First-principles data

compound, symmetry, functional, result
Ag7Te3Se, Cm, r2SCAN+rVV10, density ρ 7.63 g/cm³; decomposition energy (negative if stable) 45 meV per atom; atomization energy per atom 2.99 eV atom⁻¹; density of states at the Fermi level 0.39 per eV per atom
orthorhombic BiCaLi, Pnma, r2SCAN, density ρ 5.45 g/cm³; decomposition energy (negative if stable) -80 meV per atom; atomization energy per atom 2.95 eV atom⁻¹
monoclinic La2O5Si, -, r2SCAN, density ρ 5.46 g/cm³; decomposition energy (negative if stable) -35 meV per atom; atomization energy per atom 6.95 eV atom⁻¹
orthorhombic AlFO, Pnma, r2SCAN+rVV10, density ρ 3.37 g/cm³; decomposition energy (negative if stable) 44 meV per atom; atomization energy per atom 6.06 eV atom⁻¹